V6PdSb (space group Pm-3) by DFT (r2SCAN) -> ΔE_f -0.2 eV/atom
Pd2Au7 (space group P-31m) by DFT (r2SCAN) -> ΔE_f -0.1 eV/atom
AgScPaS4 (space group Imma) by DFT (r2SCAN) -> ΔE_f -1.6 eV/atom
Yb2Cl3 (space group C2/m) by r2SCAN+rVV10 -> ΔE_f -2.3 eV/atom
C4H3CuI2N2 (space group P212121) by r2SCAN+rVV10 -> ΔE_f 0.1 eV/atom
Cr2TiTe6 (space group C2/m) by r2SCAN+rVV10 -> ΔE_f -0.5 eV/atom
ScZrZnGa (space group F-43m) by DFT (r2SCAN) -> ΔE_f -0.5 eV/atom
MoMn2 (space group P63/mmc) by DFT (r2SCAN) -> ΔE_f 0.1 eV/atom